DFT results

CaAu3 in P6_3/mmc
functional: r2SCAN
Au-site Vzz: 11.5 ×10²¹ V/m²
Au-site field-gradient asymmetry parameter: 0.49

La2MgFeC in P4/mmm
functional: r2SCAN + SOC
magnetocrystalline anisotropy constant: -1.05 MJ/m³
magnetic anisotropy energy (MAE): -0.74 meV per magnetic atom